Relaxed structures from a DFT study of CH2NCH2 adsorbed on Al-terminated Ni2Al3(10-11)

They can include metastable forms and reference structures, such as a clean host or a free molecule. Learned potentials proposed many of the starting structures, and made any amorphous part.

A slab (Al60C2H4NNi30), relaxed in rev-vdW-DF2 with the first 50 atoms held:
97
Lattice="11.7163 0 0 -5.5533 10.3166 0 0 0 25" pbc="T T F"
Al 5.361 1.13 6
Al 1.908 3.193 6
Al -1.546 5.256 6
Al 6.716 7.32 6
Al 3.262 9.383 6
Al 2.685 0.572 6.107
Al 8.154 1.882 6.054
Al -0.769 2.635 6.107
Al 4.7 3.946 6.054
Al 7.493 4.698 6.107
Al 1.246 6.009 6.054
Al 4.039 6.762 6.107
Al -2.208 8.072 6.054
Al 0.585 8.825 6.107
Al 6.055 10.136 6.054
Ni 9.837 0.777 7.418
Ni 6.383 2.841 7.418
Ni 2.929 4.904 7.418
Ni -0.524 6.967 7.418
Ni -3.978 9.031 7.418
Ni 7.162 0.221 7.528
Ni 3.708 2.284 7.528
Ni 0.254 4.348 7.528
Ni -3.2 6.411 7.528
Ni 5.063 8.474 7.528
Al 2.598 0.427 8.839
Al -0.856 2.49 8.839
Al 7.407 4.553 8.839
Al 3.953 6.617 8.839
Al 0.499 8.68 8.839
Al 5.391 1.179 8.892
Al 8.184 1.932 8.946
Al 1.937 3.243 8.892
Al 4.73 3.995 8.946
Al -1.517 5.306 8.892
Al 1.276 6.059 8.946
Al 6.746 7.369 8.892
Al -2.178 8.122 8.946
Al 3.292 9.433 8.892
Al 6.085 10.185 8.946
Ni 7.074 0.074 10.257
Ni 3.62 2.138 10.257
Ni 0.166 4.201 10.257
Ni -3.287 6.264 10.257
Ni 4.975 8.328 10.257
Ni 0.945 1.582 10.366
Ni 9.207 3.645 10.366
Ni 5.753 5.708 10.366
Ni 2.299 7.771 10.366
Ni -1.155 9.835 10.366
Al 8.11 1.801 11.624
Al 4.652 3.87 11.646
Al -2.252 7.995 11.646
Al 6.004 10.059 11.625
Al 2.598 0.451 11.717
Al 7.428 4.566 11.717
Al 1.181 5.9 11.709
Al 3.972 6.613 11.691
Al 0.487 8.696 11.691
Al 3.309 9.462 11.743
Al 5.418 1.219 11.771
Al -0.81 2.567 11.791
Al 1.988 3.288 11.752
Al -1.501 5.372 11.75
Al 6.767 7.412 11.772
Ni 2.232 7.66 13.098
Ni 9.835 0.775 13.187
Ni 0.768 1.415 13.244
Ni 9.143 3.411 13.241
Ni 5.686 5.502 13.209
Ni -1.304 9.678 13.208
Ni 6.387 2.955 13.278
Ni 2.921 5.045 13.288
Ni -0.398 7.028 13.285
Ni -3.88 9.089 13.278
Al 7.896 1.544 14.354
Al 1.577 3.39 14.401
Al 4.408 3.691 14.414
Al -1.221 5.062 14.398
Al 4.166 6.867 14.413
Al -2.293 7.697 14.414
Al 0.616 8.986 14.412
Al 5.878 9.747 14.355
Al 2.651 0.742 14.467
Al 5.256 1.171 14.476
Al 7.658 4.748 14.468
Al 6.802 7.246 14.476
Al 3.238 9.345 14.486
Al -1.026 2.207 14.74
Al 1.406 6.279 14.771
N 0.177 4.231 15.639
C -0.486 3.126 16.419
C 0.832 5.332 16.429
H 0.248 2.612 17.063
H -1.294 3.531 17.053
H 1.629 4.92 17.072
H 0.088 5.844 17.064

A slab (Al60C2H4NNi30), relaxed in rev-vdW-DF2 with the first 50 atoms held:
97
Lattice="11.7163 0 0 -5.5533 10.3166 0 0 0 25" pbc="T T F"
Al 5.361 1.13 6
Al 1.908 3.193 6
Al -1.546 5.256 6
Al 6.716 7.32 6
Al 3.262 9.383 6
Al 2.685 0.572 6.107
Al 8.154 1.882 6.054
Al -0.769 2.635 6.107
Al 4.7 3.946 6.054
Al 7.493 4.698 6.107
Al 1.246 6.009 6.054
Al 4.039 6.762 6.107
Al -2.208 8.072 6.054
Al 0.585 8.825 6.107
Al 6.055 10.136 6.054
Ni 9.837 0.777 7.418
Ni 6.383 2.841 7.418
Ni 2.929 4.904 7.418
Ni -0.524 6.967 7.418
Ni -3.978 9.031 7.418
Ni 7.162 0.221 7.528
Ni 3.708 2.284 7.528
Ni 0.254 4.348 7.528
Ni -3.2 6.411 7.528
Ni 5.063 8.474 7.528
Al 2.598 0.427 8.839
Al -0.856 2.49 8.839
Al 7.407 4.553 8.839
Al 3.953 6.617 8.839
Al 0.499 8.68 8.839
Al 5.391 1.179 8.892
Al 8.184 1.932 8.946
Al 1.937 3.243 8.892
Al 4.73 3.995 8.946
Al -1.517 5.306 8.892
Al 1.276 6.059 8.946
Al 6.746 7.369 8.892
Al -2.178 8.122 8.946
Al 3.292 9.433 8.892
Al 6.085 10.185 8.946
Ni 7.074 0.074 10.257
Ni 3.62 2.138 10.257
Ni 0.166 4.201 10.257
Ni -3.287 6.264 10.257
Ni 4.975 8.328 10.257
Ni 0.945 1.582 10.366
Ni 9.207 3.645 10.366
Ni 5.753 5.708 10.366
Ni 2.299 7.771 10.366
Ni -1.155 9.835 10.366
Al 8.121 1.795 11.646
Al 4.639 3.874 11.646
Al 1.185 5.951 11.64
Al 6.032 10.054 11.64
Al 5.429 1.242 11.705
Al -0.83 2.502 11.714
Al 7.43 4.592 11.717
Al 3.951 6.645 11.714
Al -2.269 7.969 11.672
Al 2.625 0.486 11.768
Al 1.947 3.301 11.766
Al -1.482 5.341 11.754
Al 6.76 7.417 11.755
Al 0.539 8.732 11.768
Al 3.338 9.469 11.766
Ni -1.26 9.658 13.102
Ni 6.44 2.935 13.234
Ni 9.102 3.458 13.201
Ni 5.639 5.527 13.201
Ni -0.506 7.054 13.244
Ni -3.911 9.088 13.244
Ni 9.899 0.869 13.264
Ni 0.86 1.363 13.279
Ni 2.981 5.002 13.264
Ni 2.148 7.593 13.279
Al 5.348 1.106 14.34
Al 7.99 1.632 14.431
Al -0.692 2.749 14.449
Al 4.558 3.682 14.431
Al -1.619 5.287 14.436
Al 1.026 5.67 14.374
Al 4.103 6.884 14.449
Al 6.777 7.27 14.437
Al 5.861 9.781 14.375
Al 1.97 3.129 14.456
Al 7.508 4.724 14.49
Al 3.176 9.407 14.456
Al -2.306 7.908 14.622
Al 2.733 0.481 14.673
Al 0.482 8.824 14.674
N -1.825 8.713 16.308
C -0.431 8.672 16.582
C -2.518 9.923 16.581
H -0.114 7.654 16.871
H -3.563 9.721 16.874
H 3.528 0.235 17.338
H -0.109 9.4 17.341

A slab (Al60C2H4NNi30), relaxed in rev-vdW-DF2 with the first 50 atoms held:
97
Lattice="11.7163 0 0 -5.5533 10.3166 0 0 0 25" pbc="T T F"
Al 5.361 1.13 6
Al 1.908 3.193 6
Al -1.546 5.256 6
Al 6.716 7.32 6
Al 3.262 9.383 6
Al 2.685 0.572 6.107
Al 8.154 1.882 6.054
Al -0.769 2.635 6.107
Al 4.7 3.946 6.054
Al 7.493 4.698 6.107
Al 1.246 6.009 6.054
Al 4.039 6.762 6.107
Al -2.208 8.072 6.054
Al 0.585 8.825 6.107
Al 6.055 10.136 6.054
Ni 9.837 0.777 7.418
Ni 6.383 2.841 7.418
Ni 2.929 4.904 7.418
Ni -0.524 6.967 7.418
Ni -3.978 9.031 7.418
Ni 7.162 0.221 7.528
Ni 3.708 2.284 7.528
Ni 0.254 4.348 7.528
Ni -3.2 6.411 7.528
Ni 5.063 8.474 7.528
Al 2.598 0.427 8.839
Al -0.856 2.49 8.839
Al 7.407 4.553 8.839
Al 3.953 6.617 8.839
Al 0.499 8.68 8.839
Al 5.391 1.179 8.892
Al 8.184 1.932 8.946
Al 1.937 3.243 8.892
Al 4.73 3.995 8.946
Al -1.517 5.306 8.892
Al 1.276 6.059 8.946
Al 6.746 7.369 8.892
Al -2.178 8.122 8.946
Al 3.292 9.433 8.892
Al 6.085 10.185 8.946
Ni 7.074 0.074 10.257
Ni 3.62 2.138 10.257
Ni 0.166 4.201 10.257
Ni -3.287 6.264 10.257
Ni 4.975 8.328 10.257
Ni 0.945 1.582 10.366
Ni 9.207 3.645 10.366
Ni 5.753 5.708 10.366
Ni 2.299 7.771 10.366
Ni -1.155 9.835 10.366
Al 4.649 3.865 11.639
Al 1.2 5.925 11.639
Al 6.008 10.057 11.63
Al 2.587 0.442 11.704
Al 5.415 1.224 11.729
Al 8.112 1.765 11.651
Al -0.837 2.487 11.704
Al 7.425 4.591 11.716
Al -1.489 5.348 11.729
Al 3.941 6.596 11.671
Al -2.291 7.979 11.651
Al 0.523 8.714 11.716
Al 1.96 3.281 11.784
Al 6.728 7.402 11.865
Al 3.328 9.433 11.865
Ni 9.125 3.494 13.082
Ni -1.249 9.691 13.082
Ni 6.416 2.891 13.191
Ni 5.661 5.518 13.217
Ni -0.496 7.019 13.191
Ni 2.175 7.6 13.216
Ni 9.868 0.862 13.287
Ni 0.824 1.379 13.251
Ni 2.984 4.995 13.305
Ni -3.919 9.098 13.287
Al 4.172 6.984 14.307
Al 5.795 9.701 14.321
Al 5.536 0.997 14.406
Al 4.545 3.608 14.408
Al -1.746 5.347 14.406
Al 1.023 5.712 14.408
Al 2.785 0.636 14.453
Al 8.108 1.86 14.491
Al -0.76 2.754 14.453
Al 1.891 3.166 14.497
Al 7.458 4.531 14.527
Al -2.205 8.021 14.491
Al 0.455 8.715 14.527
Al 7.114 7.062 14.652
Al 2.847 9.611 14.652
N 4.974 8.326 15.527
C 6.077 7.645 16.282
C 3.852 8.974 16.282
H 5.665 6.835 16.912
H 3.333 8.228 16.912
H 6.595 8.363 16.944
H 4.238 9.771 16.944
